First-principles data

HSE06 on r2SCAN+rVV10 geometries run on 2H-WS2 (space group P63/mmc) with Nb replacing 4.17% of the W atoms (7.7×10²⁰ cm⁻³), bulk layered crystal, periodic array of neutral dopants, at the undoped r2SCAN+rVV10 lattice, no spin-orbit coupling (remark: not checked against measurements) finished: energy of the conduction valley at 0.25 of the way from K to H relative to the band edge (undoped host) = 0.122 eV, change on doping in the energy of the conduction valley at 0.25 of the way from K to H relative to the band edge = 0.019 eV
r2SCAN on r2SCAN+rVV10 geometries run on 2H-MoSe2 (space group P63/mmc) with Ta replacing 3.12% of the Mo atoms (5.0×10²⁰ cm⁻³), bulk layered crystal, periodic array of neutral dopants, at the undoped r2SCAN+rVV10 lattice, no spin-orbit coupling (remark: not checked against measurements) finished: energy of the conduction valley at 0.25 of the way from K to H relative to the band edge (undoped host) = 0.179 eV, change on doping in the energy of the conduction valley at 0.25 of the way from K to H relative to the band edge = 0.001 eV, depth of the valence valley at K below the valence band edge (undoped host) = 0.323 eV, change on doping in the depth of the valence valley at K below the valence band edge = -0.061 eV